DFT results

Mn1 Ni3 (P6$_{3}$/mmc, No. 194), substitutional Cd impurity at the Mn site, 1-in-6 replacement | r2SCAN+rVV10 | ΔE$_{sub}$: 1.5 eV
Ag3 P1 Se4 (P-43n, No. 218), substitutional Mo impurity at the P site, 1-in-4 replacement | DFT (r2SCAN) | ΔE$_{sub}$: -0.1 eV